Computed values

When the gas-phase silylation reaction Al(CH$_{3}$)$_{3}$ + SiHCl$_{3}$ → Al(SiCl$_{3}$)(CH$_{3}$)$_{2}$ + CH$_{4}$ is calculated with PW6B95-D3(BJ)//ωB97X-D3(BJ) (remark: not checked against measurements), the activation enthalpy at 298 K (from separated reactants, singlet path) is 105.3 kJ/mol.
We ran r2SCAN-D4//ωB97X-D3(BJ) on the gas-phase oxidative addition Mo(CH2CHCH2)Cp(CO) + NH3 → MoH(CH2CHCH2)(NH2)Cp(CO) (remark: the same calculation in ωB97M-V missed its lab check on activation energies) and found that its activation enthalpy at 298 K (from separated reactants, singlet path) is 8.9 kJ/mol.
We ran ωB97M-V//PBE0-D3(BJ) on the gas-phase reaction AsH2(NHMe) → AsH + MeNH2 (remark: not checked against measurements; the products need a change of spin) and found that its activation enthalpy at 298 K (one step) is 190.5 kJ/mol, its Gibbs energy of activation at 298 K and 1 bar (one step) is 190 kJ/mol, its Gibbs energy of activation at 500 K and 1 bar (one step) is 190 kJ/mol and its Gibbs energy of activation at 700 K and 1 bar (one step) is 191 kJ/mol.
We ran ωB97M-V//PBE0-D3(BJ) on the gas-phase reaction Sn(OMe)4 + H2S → Sn(OMe)3(SH) + MeOH (remark: not checked against measurements; the reactants first form a complex; the barrier from the reactants' complex may be much higher) and found that its activation enthalpy at 298 K (one step, from separated reactants) is -1.6 kJ/mol, its Gibbs energy of activation at 298 K and 1 bar (one step, from separated reactants) is 47 kJ/mol, its Gibbs energy of activation at 500 K and 1 bar (one step, from separated reactants) is 79 kJ/mol and its Gibbs energy of activation at 700 K and 1 bar (one step, from separated reactants) is 111 kJ/mol.
When the gas-phase reaction HF + Si(NH2)4 → NH3 + SiF(NH2)3 (second reactant: a molecular model of an amino group; surface modeled: silicon nitride) is calculated with ωB97M-V//ωB97X-D3(BJ) (remark: not checked against measurements; part of the path wasn't followed, so the barrier may be higher), the activation enthalpy at 298 K (from separated reactants, singlet path) is -1.1 kJ/mol.
When the gas-phase reaction Al(CH3CH(CH2)CH3)2(acac) → AlH(CH3CH(CH2)CH3)(acac) + CH3C(CH2)CH3 (acac: acetylacetonate) is calculated with CCSD(T)//PBE0-D3(BJ) (remark: the same calculation in ωB97M-V missed its lab check on main-group barriers), the activation enthalpy at 298 K (one step) is 205.1 kJ/mol.
We ran PW6B95-D3(BJ)//ωB97X-D3(BJ) on the homogeneous gas reaction ScCl$_{3}$ + H → ScCl$_{2}$ + HCl (abstraction by H) (remark: the same calculation in ωB97M-V missed its lab check on activation energies; the saddle lies below the separated products) and found that its activation enthalpy at 298 K (from separated reactants, doublet path) is 9.5 kJ/mol.
When the gas-phase reaction InH2(OH) → InH + H2O is calculated with PBE0-D3(BJ) (remark: not checked against measurements), the activation enthalpy at 298 K (one step) is 177.9 kJ/mol and the activation entropy at 298 K and 1 bar (one step) is 7 J/(mol K).
When the gas-phase reaction MoO2Cl2 + NH3 → MoO2Cl(NH2) + HCl is calculated with PBE0-D3(BJ) (remark: not checked against measurements; the barrier from the reactants' complex may be much higher), the activation enthalpy at 298 K (one step, from separated reactants) is 60.3 kJ/mol and the activation entropy at 298 K and 1 bar (one step, from separated reactants) is -139 J/(mol K).
We ran r2SCAN-D4//ωB97X-D3(BJ) on the gas-phase formation of Al(CH$_{3}$O)(CH$_{3}$)$_{2}$ and CH$_{4}$ from Al(CH$_{3}$)$_{3}$ and CH$_{3}$OH by protonolysis (remark: the same calculation in ωB97M-V missed its lab check on activation energies) and found that its activation enthalpy at 298 K (from separated reactants, singlet path) is -40.3 kJ/mol.
When the gas-phase silylation SiHCl3 + SiHCl3 → SiHCl2SiCl3 + HCl is calculated with r2SCAN-D4//ωB97X-D3(BJ) (remark: not checked against measurements), the activation enthalpy at 298 K (from separated reactants, singlet path) is 250.9 kJ/mol.
When the gas-phase reaction TiCp(NMe2)3 + H2 → TiH(NMe2)3 + CpH is calculated with CCSD(T)//PBE0-D3(BJ) (remark: not checked against measurements), the activation enthalpy at 298 K (one step, from separated reactants) is 208.6 kJ/mol.
We ran PBE0-D3(BJ)//ωB97X-D3(BJ) on vapor-phase GeH$_{2}$ insertion into a bond of SiH$_{4}$ producing GeH$_{3}$SiH$_{3}$ (remark: the same calculation in ωB97M-V missed its lab check on activation energies) and found that its activation enthalpy at 298 K (from separated reactants, singlet path) is -37.9 kJ/mol.
We ran r2SCAN-D4//PBE0-D3(BJ) on the gas-phase reaction ZnI2 + HF → ZnFI + HI (remark: not checked against measurements; the saddle lies below the separated products; the barrier from the reactants' complex may be much higher) and found that its activation enthalpy at 298 K (one step, from separated reactants) is 47.3 kJ/mol.
When the gas-phase reaction Ni(Me-amd)2 → NiH(Me-amd) + CH3NC(CH3)NCH2 (Me-amd: N,N'-dimethylacetamidinate) is calculated with CCSD(T)//ωB97M-V (remark: the same calculation in ωB97M-V missed its lab check on main-group barriers; the saddle lies below the separated products; a bond opens before this saddle, over an unknown barrier; the products need a change of spin), the activation enthalpy at 298 K (one step) is 124.8 kJ/mol.
When the gas-phase reaction WCl5 + SiH3NHSiH3 → W(N(SiH3)2)Cl4 + HCl (second reactant: a molecular model of an imide bridge; surface modeled: silicon nitride) is calculated with ωB97M-V//ωB97X-D3(BJ) (ωB97X-V for some structures) (remark: not checked against measurements; strong spin-orbit coupling is left out), the activation enthalpy at 298 K (from separated reactants, doublet path) is 22.0 kJ/mol.
We ran PBE0-D3(BJ)//ωB97M-V on the gas-phase reaction TaEt5 → TaHEt4 + C2H4 (remark: not checked against measurements; the saddle lies below the separated products) and found that its activation enthalpy at 298 K (one step) is 102.3 kJ/mol.
We ran PBE0-D3(BJ)//ωB97X-D3(BJ) on the exchange reaction MoO$_{2}$I$_{2}$(g) + Al(CH$_{3}$)$_{3}$(g) → MoO$_{2}$(CH$_{3}$)I(g) + Al(CH$_{3}$)$_{2}$I(g) (remark: not checked against measurements; the saddle lies below the separated products) and found that its activation enthalpy at 298 K (from separated reactants, singlet path) is -40.9 kJ/mol.
When the gas-phase reaction P(NHMe)3 → PH(NHMe)2 + HN=CH2 is calculated with ωB97M-V//PBE0-D3(BJ) (remark: not checked against measurements), the activation enthalpy at 298 K (one step) is 281.1 kJ/mol, the Gibbs energy of activation at 298 K and 1 bar (one step) is 283 kJ/mol, the Gibbs energy of activation at 500 K and 1 bar (one step) is 284 kJ/mol and the Gibbs energy of activation at 700 K and 1 bar (one step) is 285 kJ/mol.
When the gas-phase reaction HfCpCl3 + SiH(OSiH3)3 → HfHCpCl2 + SiCl(OSiH3)3 (second reactant: a molecular model of a hydride; surface modeled: silica) is calculated with PW6B95-D3(BJ)//ωB97X-D3(BJ) (remark: not checked against measurements; the saddle lies below the separated products; another of the model's groups binds in the highest saddle, which may lie too low), the activation enthalpy at 298 K (from separated reactants, singlet path) is 49.9 kJ/mol.
When the gas-phase reaction InBr3 + H2S → InBr2(SH) + HBr is calculated with ωB97M-V//PBE0-D3(BJ) (remark: not checked against measurements; the saddle lies below the separated products; the barrier from the reactants' complex may be much higher), the activation enthalpy at 298 K (one step, from separated reactants) is 18.4 kJ/mol, the Gibbs energy of activation at 298 K and 1 bar (one step, from separated reactants) is 61 kJ/mol, the Gibbs energy of activation at 500 K and 1 bar (one step, from separated reactants) is 91 kJ/mol and the Gibbs energy of activation at 700 K and 1 bar (one step, from separated reactants) is 120 kJ/mol.
When the gas-phase reaction SeH2 + NH3 → SeH(NH2) + H2 is calculated with ωB97M-V//PBE0-D3(BJ) (remark: not checked against measurements; the barrier from the reactants' complex may be much higher), the activation enthalpy at 298 K (one step, from separated reactants) is 304.5 kJ/mol, the Gibbs energy of activation at 298 K and 1 bar (one step, from separated reactants) is 347 kJ/mol, the Gibbs energy of activation at 500 K and 1 bar (one step, from separated reactants) is 376 kJ/mol and the Gibbs energy of activation at 700 K and 1 bar (one step, from separated reactants) is 405 kJ/mol.
We ran PBE0-D3(BJ) on the gas-phase reaction AlH2(SiH3) → AlH + SiH4 (remark: not checked against measurements) and found that its activation enthalpy at 298 K (one step) is 168.0 kJ/mol and its activation entropy at 298 K and 1 bar (one step) is -19 J/(mol K).
We ran r2SCAN-D4//PBE0-D3(BJ) on the gas-phase reaction Co(acac)(C2H4)2 + H2 → CoH(C2H4)2 + Hacac (acac: acetylacetonato) (remark: not checked against measurements; the saddle lies below the separated products; a ground state's spin is unsure; oxidative addition wasn't searched) and found that its activation enthalpy at 298 K (one step, from separated reactants) is 104.4 kJ/mol.